Computed values

Compound & Symmetry & System & Functional & Remark & Result \\
\hline
Ba₃La₃AsP₂Se₃ & Cm & - & HSE06 & - & average bond length from P to its 6 closest atoms 3.121 angstrom; average bond length from As to its 6 closest atoms 3.157 angstrom \\
(100) YHOSe surface & P2₁/m & 5.1 Å thick film & HSE06 & - & calculated Eg 3.56 eV \\
(010) ordered Ga₀.₄Al₀.₆P₀.₆Sb₀.₄ surface & Imm2 & 10.1 Å thick film & HSEsol & - & calculated lowest direct bandgap 1.369 eV \\
YRh₂Ga₂ & P4/nmm & - & BEEF-vdW & doubtful: it includes the strain energy of another functional's geometry & E_form -0.77 eV atom⁻¹ \\
(010) ordered GaP₀.₇₅Sb₀.₂₅ surface & Cm & 7.9 Å thick film & r²SCAN & - & calculated lowest direct bandgap 1.681 eV \\
KNaRu2O6 & C2/c & Ba substituting for K, 1 in 4 & revPBE0 & not the ground state & calculated widest band gap in the vicinity of the Fermi level 1.900 eV; calculated occupied-unoccupied gap 1.900 eV; net μ_spin per cell 7 μ_B; maximum local spin moment 0.507 μ_B \\
Ni₂Si & P6̄2m & In dopant on a Si site (In_Si) (11-fold site), substituted fraction x = 1/9 & BEEF-vdW & doubtful: the average over energy may be far from the value at the Fermi level itself, and can even change the other way & density of states within about 0.4 eV of the Fermi energy 0.398 states/eV per atom \\
CrRu3 & P63/mmc & - & r²SCAN & - & bulk modulus B0 320 GPa \\
PdAu2Zn6 & C2/m & - & BLYP & doubtful: it includes the strain energy of another functional's geometry & E_form -0.15 eV atom⁻¹ \\
TiW₂NbSe₈ & P6̄m2 & Sb dopant on a W site (Sb_W), substituted fraction x = 1/8 & GFN1-xTB (tight binding) & doubtful: the cells may differ in a second way, such as a distortion that only some of them made, so their differences needn't come from the stated change & density of states within about 0.4 eV of the Fermi energy 0.662 states/eV per atom \\
InGaSSe & Cm & sheet, 3 layers & HSE06@PBE & - & calculated lowest direct bandgap 2.541 eV \\
BeP₂ & P2₁/c & - & PBEsol & - & average volume per atom 16.0 Å3/atom \\
Ni2B & Pnma & - & PET-OMat-S (machine-learned potential) & - & polycrystalline shear modulus in the Voigt-Reuss-Hill approximation 72.51 GPa; Hill Young's modulus EH 198.5 GPa; Poisson's ratio νH in the Hill approximation 0.369; polycrystalline longitudinal sound velocity 6.598 km s⁻¹; speed of sound (shear waves, polycrystal) 3.009 km s⁻¹; θD from the mean sound velocity 488.0 K \\
Ga2SiSe & I-42d & - & r²SCAN & - & electron effective mass m* 0.19 mₑ \\
Au5BiS4 & P-1 & P substituting for S (2-fold site), 1 in 12 & r²SCAN & - & a-axis length 4.312 angstrom; lattice parameter b 7.759 angstrom; c lattice constant 7.678 angstrom; average distance from the dopant site to its 2 nearest neighbors 2.287 angstrom; atomic volume change ΔΩ/Ω0 1.208 % \\
Al3BNAs2P & Cm & - & r²SCAN & - & calculated density 3.582 g cm⁻³; mean nearest-neighbour distance 2.008 angstrom; average bond length from P to its 3 closest atoms 2.201 angstrom; average bond length from As to its 3 closest atoms 2.318 angstrom \\
(101̄1) KSnF₃ surface & R3̄ & 10.7 Å thick film & HISS & - & electron affinity (EA) 1.04 eV \\
BaYAgS₂Se & Cmcm & As dopant on a Se site (As_Se), substituted fraction x = 1/6 & PBEsol & doubtful & net μ_spin per cell 0.259 μ_B; maximum local spin moment 0.070 μ_B \\
RuRh₂Ga₃ & P3̄m1 & neutral Ru monovacancy (V_Ru), periodic cell with 36 atoms & r²SCAN & - & density of states within about 0.4 eV of the Fermi energy 0.265 states/eV per atom \\
Mg2AgGaS4 & I-42m & - & SevenNet-0 (machine-learned potential) & - & polycrystalline shear modulus in the Voigt-Reuss-Hill approximation 18.29 GPa; Hill Young's modulus EH 49.31 GPa; second-order elastic constant C11 68.99 GPa; second-order elastic constant C12 46.22 GPa; second-order elastic constant C13 46.75 GPa; second-order elastic constant C33 68.07 GPa \\
Ti₃AgS₆ & P3̄1c & Se dopant on a S site (Se_S), substituted fraction x = 1/24 & TM & - & density of states within about 0.4 eV of the Fermi energy 0.462 states/eV per atom \\
Li4NCl & C2/m & Mn substituting for Li (6-fold site), under -1.5% of biaxial strain in the (10-10) plane (on the ordered crystal's own axes), 1 in 16 & BLYP & - & net μ_spin per cell 3.941 μ_B; maximum local spin moment 3.318 μ_B \\
rock-salt YN & Fm-3m & Ru substituting for Y, 25% Ru & r²SCAN & - & a-axis length 4.816 angstrom; average distance from the dopant site to its 6 nearest neighbors 2.439 angstrom; atomic volume change ΔΩ/Ω0 -4.787 % \\
(100) CaAg₃In surface & I4mm & 4.1 Å thick film & PBEsol & - & surface energy γ 0.83 J/m^2 \\
La₆AlTe₂ & P6̄2m & - & PBEsol & - & second-order elastic constant C33 67.06 GPa; second-order elastic constant C44 24.42 GPa; Poisson's ratio νH in the Hill approximation 0.334; polycrystalline longitudinal sound velocity 3.391 km s⁻¹; speed of sound (shear waves, polycrystal) 1.694 km s⁻¹; θD from the mean sound velocity 180.8 K \\
AuSnAs & P3m1 & - & HSE06 & - & density of states within about 0.2 eV of the Fermi energy 0.403 states/eV per atom; ⟨vF⟩ 10.43 10⁵ m/s \\
RbSbS₂ & P1̄ & - & HSE06 & - & calculated widest band gap in the vicinity of the Fermi level 2.534 eV; calculated occupied-unoccupied gap 2.534 eV \\
LaInO3 & P63/mmc & (10-10) surface, 13.2 Å film & MACE-MPA-0+D3(BJ) (machine-learned potential) & - & surface energy γ 0.99 J/m^2 \\
LaTa₂N₄ & Cmcm & neutral N monovacancy (V_N) (next to 2 Ta), periodic cell with 42 atoms & optPBE-vdW & - & density of states within about 0.4 eV of the Fermi energy 0.233 states/eV per atom \\
CaPb₂O₂Cl₂ & C2/m & - & vdW-DF2 & - & electron effective mass m* 0.62 mₑ \\
ullmannite-type IrBiS & - & Pb dopant on a Bi site (Pb_Bi), substituted fraction x = 1/16 & LDA & - & calculated widest band gap in the vicinity of the Fermi level 0.595 eV; calculated occupied-unoccupied gap 0.000 eV \\
Ba₂CrNbO₆ & Fm3̄m & Zn dopant on a Cr site (Zn_Cr), substituted fraction x = 1/4 & r²SCAN & not the ground state & net μ_spin per cell 8 μ_B; maximum local spin moment 2.334 μ_B \\